Simulation summary

## monoclinic HfO2 (P2_1/c), Si–W complex (Si_Hf–W_Hf), charge 0, spin 1, about C1 symmetry, nucleus: W with 7 O at 2.03 to 2.36 Å, part of the defect and with the most spin
r²SCAN on HSE06 geometries results
N↑ − N↓ in the atom's Voronoi cell: 1.487 electrons